{"compound": "Zr3ScIr6In4", "space_group": "Pm", "method": "DFT-HSE06", "calculated bandgap energy [eV]": 0.00}
{"compound": "Tl2PdHg2Cl8", "space_group": "C2/m, monoclinic", "system": "calcium replacing thallium (CaTl), 1/4 substitution", "method": "DFT-PBEsol", "remark": "doubtful", "calculated largest energy gap near the Fermi level [eV]": 1.135}
{"compound": "Al2S2ClBr", "space_group": "Cm", "system": "neutral S vacancy (site 2 of 2), 36-atom cell, from the pure elements", "method": "revTPSS", "remark": "doubtful: it includes the strain energy of another functional's geometry", "E_f [eV]": 3.70}
{"compound": "SrLa2AlO", "space_group": "P4/mmm, tetragonal", "system": "neutral missing lanthanum atom (VLa), 30-atom supercell, referenced to the pure elements", "method": "DFT-r2SCAN", "E_f [eV]": 1.02}
{"compound": "InPbClI2", "space_group": "Cmcm, orthorhombic", "method": "rVV10", "lowest ω_opt(Γ) (< 0 if imaginary) [cm⁻¹]": 19.49}
{"compound": "D022 Pd3In", "system": "lithium replacing indium (LiIn), 1/8 substitution", "method": "DFT-HSE06", "remark": "doubtful", "energy of substitution [eV]": 1.50}
{"compound": "RuCoSi2 (001) surface", "space_group": "P21, monoclinic", "system": "film thickness 9.2 Å", "method": "DFT-PBEsol", "workfunction [eV]": 4.59}
{"compound": "V3W6Cr2", "space_group": "C2/m, monoclinic", "method": "DFT-HSE06", "calculated bandgap energy [eV]": 0.00}
{"compound": "HfPo (001) surface", "space_group": "Fm-3m, cubic", "system": "film thickness 11.9 Å", "method": "GAM", "workfunction [eV]": 3.48}
{"compound": "Sn2S3Te", "space_group": "P1, triclinic", "method": "r²SCAN+D3(BJ)", "density of states within about 0.4 eV of the Fermi energy [states/eV per atom]": 0.148}
{"compound": "Sr3Pd2Al9", "space_group": "Immm, orthorhombic", "method": "PET-OMAD-S (machine-learned potential)", "G_Hill [GPa]": 41.43, "aggregate Young's modulus Y (VRH) [GPa]": 100.2, "Poisson's ratio νH in the Hill approximation": 0.210}
{"compound": "AgCuAl2Se4 (100) surface", "space_group": "I-42m, tetragonal", "system": "film thickness 8.4 Å", "method": "PET-OMat-S (machine-learned potential)", "E_surf [J m-2]": 0.81}